compound & space group & theory & result \\
\hline
monoclinic CuAuF$_6$ & P2$_1$/c & r2SCAN+U & ⟨q$_{Bader}$⟩(Cu) 1.51 e; ⟨q$_{Bader}$⟩(Au) 1.93 e; ⟨q$_{Bader}$⟩(F) -0.57 e \\
Ni2(SO4)3 & C2/c & r2SCAN+U & Ni-3d N(E$_F$) per eV per Ni atom 0.18; S-3p N(E$_F$) per eV per S atom 0.003; O-2p N(E$_F$) per eV per O atom 0.35 \\
orthorhombic MgScGaO$_4$ & Imma & r²SCAN & dE_g/dP 28.4 meV/GPa; theoretical band gap volume deformation potential -5.13 eV; theoretical direct band gap deformation potential ∂E$_g$,dir/∂ln V -5.13 eV; bulk modulus (K) 181 GPa \\
monoclinic C$_8$H$_7$NO$_3$ & Pc & r2SCAN+rVV10 & enthalpy of formation -0.4 eV per atom \\